DFT results

| formula | symmetry | case | method | remark | isotropic ²⁹Si hyperfine coupling a [MHz] | axial ²⁹Si hyperfine coupling b (A∥ = a + 2b) [MHz] |
|---|---|---|---|---|---|---|
| diamond cubic Si | Fd-3m | Ga on Si's site next to Pt on Si's site, charge 0, spin 1/2, about Cs symmetry, nucleus: Si with 4 Si at 2.35 to 2.36 Å, 5.88 Å from the atom with the most spin, mean of 2 alike | r2SCAN on HSE06 geometries | the isotropic part lacks core polarization | -24.4 | -3.98 |
| beta-Si3N4 | - | Hg at the Si position, charge -1, spin 1/2, about Cs symmetry, nucleus: Si with 4 N at 1.69 to 1.73 Å, 1.69 Å from the atom with the most spin | DFT-HSE06 | the isotropic part lacks core polarization | 11.4 | -2.26 |
| 4H-SiC | - | complex of vanadium at the Si position and P at the C position, 4H polytype, charge +1, spin 1/2, on the quasi-cubic site of C and the quasi-cubic site of Si, about Cs symmetry, nucleus: Si with 3 C at 1.86 to 1.87 Å and 1 P at 2.17 Å, 3.76 Å from the atom with the most spin, mean of 2 alike | DD-PBE0 on HSE06 geometries | the isotropic part lacks core polarization | -9.15 | -1.13 |
| zinc-blende SiGe | - | Cr at the Si position, an ordered alloy, charge -1, spin 3/2, about C3v symmetry, nucleus: Si with 4 Ge at 2.40 to 2.41 Å, 3.91 Å from the atom with the most spin, mean of 6 alike | DD-PBE0 on HSE06 geometries | may be spin-contaminated; the isotropic part lacks core polarization | -5.56 | 0.24 |
| low quartz (SiO2) | - | complex of S at the O position and F at the O position, charge 0, spin 1/2, about C1 symmetry, nucleus: Si with 2 O at 1.62 to 1.64 Å and 1 S at 2.11 Å, with the most spin | PBEsol on HSE06 geometries | this charge is never the stable one; the isotropic part lacks core polarization | -1015 | -54.4 |
| sinoite (Si2N2O) | - | complex of F at the O position and B at the Si position, charge -1, spin 1/2, about C1 symmetry, nucleus: Si with 1 O at 1.63 Å and 3 N at 1.69 to 1.75 Å, 3.26 Å from the atom with the most spin | DFT-HSE06 | this charge is never the stable one; the isotropic part lacks core polarization | -58.3 | -3.83 |
| zircon-type HfSiO4 | - | complex of a vacant O site and Ti at the Hf position, charge -2, spin 1, about Cs symmetry, nucleus: Si with 4 O at 1.58 to 1.65 Å, 3.16 Å from the atom with the most spin | DD-PBE0 on HSE06 geometries | the isotropic part lacks core polarization | -5.88 | -0.48 |
| ZrSiO4 | #141 | complex of Al at the Si position and Al at the Si position, charge -1, spin 1/2, about Cs symmetry, nucleus: Si with 4 O at 1.62 to 1.63 Å, 3.55 Å from the atom with the most spin, mean of 2 alike | r2SCAN on HSE06 geometries | this charge is never the stable one; the isotropic part lacks core polarization | 1.59 | -0.23 |